First-principles data

Within DFT (PBEsol), ordered Hf₀.₂₅Zr₀.₇₅N (C2/m) is found to have a near-Fermi-level density of states (DOS, window half-width ≈ 0.4 eV) of 0.314 states/eV per atom, a Hill shear modulus of 157.5 GPa and an E_Hill of 396.2 GPa.